First-principles data

an O vacancy near the interface of amorphous HfO2 on amorphous In3GaZn2O8, 6.4 Å into the amorphous In3GaZn2O8 from interface 1, total charge +2, reaction: H in the O vacancy + H on a nearby anion → the vacancy + H2; HISS + transition-state theory with a kT/h prefactor (remark: one path at one site in one model; not checked against measurements); log10(k_rev/s⁻¹) with zero-point energy correction at 125 °C 2.3; log10(k_rev/s⁻¹) with zero-point energy correction at 400 °C 6.9
H2O adsorbed on the Ru(0001) surface precovered with 11.8 × 10^14 O atoms/cm², slab cell with a surface area of 1.02 nm²; optB88-vdW//rev-vdW-DF2 (remark: the same calculation in rev-vdW-DF2 missed its lab check on clean surfaces; the layer rearranges into a higher form than its reference, and a lower one may exist); energy of adsorption (negative = exothermic) -1.02 eV; adsorption energy difference from the bare surface (positive if weaker) -0.41 eV
gas-phase dissociative ionization e⁻ + BMe2(OH) → BMe(OH) + CH3⁺ + 2 e⁻; B2GP-PLYP-D3(BJ)//ωB97X-D3(BJ) (remark: not checked against measurements); thermochemical threshold Eth(0 K) 14.09 eV
two-atom system of uncharged Pd and Te in free space, lowest electronic state found, head-on collision, vs. center-of-mass energy; scalar-relativistic r2SCAN (remark: not checked against measurements); classical turning point at 1000 eV 0.718 Å; classical turning point at 3000 eV 0.519 Å
iridium (Ir) (Fm-3m), stretched along [100] with all other stress components relaxed to a constant 2 GPa hydrostatic tension, stress and strain in excess of their hydrostatic values; r²SCAN (remark: past the first instability in r2SCAN); volume strain εV in tension at ε = 12.5% 6.4 %; volume strain εV in tension at ε = 15% 7.6 %; volume strain εV in tension at ε = 17.5% 8.8 %; volume strain εV in tension at ε = 20% 10.1 %; volume strain εV in tension at ε = 22.5% 11.4 %; volume strain εV in tension at ε = 25% 12.6 %
elementary step *Al(N(CH3)2) → *Al + *N(CH3)2 over Mo(110); harmonic transition-state theory on optB88-vdW//rev-vdW-DF2 (remark: the same calculation in rev-vdW-DF2 missed its lab check on barriers); log10 k_fwd (s⁻¹) at 200 °C 7.2; log10 k_fwd (s⁻¹) at 300 °C 8.2; log10 k_fwd (s⁻¹) at 400 °C 8.9; log10(k_rev/s⁻¹) at 300 °C, per site at unit coverages 7.1
amorphous Si30B8O72 (borosilicate glass, 4 B : 15 Si), reaction Si-O + HF → Si-F + H-O of one molecule with one Si-O bond, single typical site: bond length 1.63 Å, Si under attack with 4 O neighbors, departing O with 2 Si neighbors and a bond angle of 124°; PBE0-D3(BJ) on r2SCAN+rVV10 geometries (remark: the same calculation in r2SCAN+rVV10 missed its lab check on reaction energies; the glass is a bond-switching model); E(product) − E(empty glass) − E(free molecule) -0.04 eV
hydrogen-passivated silicon (110) surface outside the reaction site, reaction SiH3* → SiH* + H2(g) (elimination from an adsorbed fragment; the group's H leaves with one of its own H atoms) at two bonded surface atoms (Ge-SiH3 and Ge-H), in-plane supercell area 1.25 nm²; ωB97M-V//r2SCAN+rVV10 with a CCSD(T) cluster correction (remark: not checked against measurements); barrier height 2.31 eV; reverse activation barrier measured from the adsorbed final state 0.19 eV
monoclinic P21/c HfO2 doped with 9.38% Ce on the cation sites, σ = 0, single SQS configuration, Hf29Ce3O64; HSE06 on r2SCAN+rVV10 geometries (remark: not checked against measurements); HOMO energy relative to the polar Pca2_1 phase, anion-aligned 0.01 eV; CBM position referenced to the CBM of the polar Pca21 phase, using anion alignment 0.11 eV
bare Si(100) in the p(2×2) buckled-dimer reconstruction, S atom (in F3S; bonded to 3 F, and to Si of the surface) of reacted SF6 (split into F3S (on Si) and 3 × F (on Si)), areal coverage of 0.85 per square nanometer; r2SCAN ΔSCF on r2SCAN+rVV10 geometries (remark: not checked against measurements; other products may be lower; less sure, as electrons probably drifted into a level that the hole pulls down); EB(S 2p3/2) − EB(S 2p3/2 of S bonded to 6 F in gas-phase SF6) -8.63 eV; core-hole screening part of the S 2p3/2 CLS relative to S coordinated to 6 F in an isolated SF6 molecule -3.01 eV
low-density amorphous InGaZnO4 (4.75 g/cm³), In atom (bonded to 5 O; 2.82 Å from the defect) at interstitial H (charge +1; as a hydroxyl; nearest metals Zn at 2.5 Å, Ga at 2.6 Å, Zn at 2.6 Å, In at 2.6 Å and In at 2.8 Å); HSE06 on r2SCAN geometries (remark: such values missed their lab check, which had only other elements; a learned potential made the glass); ¹¹⁵In quadrupolar coupling constant C_Q 110 MHz
a free-standing (011) film of 8 cation layers cut from polar orthorhombic (Pca21) HfO2, polar axis c, 1×2 cell, with 1 × (O²⁻ added on the positive face and O²⁻ taken off on the negative face) per 74 Å² cell; one-shot HSE06 on r2SCAN+rVV10 orbitals and geometries (remark: not checked against measurements; the k-mesh can miss a band edge); IP of the P+ surface 6.34 eV; ionization energy (IE) at the face with negative polarization charge 6.56 eV; electron affinity E_vac − EC on the side with positive bound polarization charge 1.86 eV; electron affinity (EA) on the face with negative polarisation charge 2.09 eV; calculated bandgap (counting any surface states) 4.5 eV
the gas-phase dissociative ionization e⁻ + AlCl3(PMe3) → AlCl3 + PMe3⁺ + 2 e⁻; B2GP-PLYP-D3(BJ)//ωB97X-D3(BJ) (remark: not checked against measurements); thermochemical threshold Eth(0 K) 9.34 eV
breaking of the Si-O bond in a cluster model of SiO2, Si(OH)3-OSi(OH)3, on reaction with OH⁻ in the aqueous phase, 4 additional explicit water molecules, 1 M etchant, associative mechanism; ωB97M-V/SMD//B3LYP-D4 (remark: this method missed its lab check; the change with temperature is unreliable); ΔG‡ at 80 °C (maximum rise in G from the reactants or any prior minimum) 67.9 kJ mol⁻¹; log10 of the Eyring rate constant per bond (s⁻¹) at 80 °C and 1 M etchant 2.8
gaseous InH2(OH2)⁺, singlet, cation of: aquadihydridoindium; ωB97X-D3(BJ); zero-point energy 1.023 eV; lowest normal-mode frequency (harmonic) 293 1/cm; highest harmonic frequency 3878 1/cm
gas-phase reaction ZrI4 + HF → ZrFI3 + HI; transition-state theory on r2SCAN-D4//PBE0-D3(BJ) (remark: not checked against measurements; the barrier from the reactants' complex may be much higher); log10 of the pseudo-first-order rate coefficient (s⁻¹) at 200 °C under 100 Pa of the co-reactant 4.0; log10 of the pseudo-first-order rate coefficient (s⁻¹) at 300 °C under 100 Pa of the co-reactant 3.9; log10 of the pseudo-first-order rate coefficient (s⁻¹) at 400 °C under 100 Pa of the co-reactant 3.9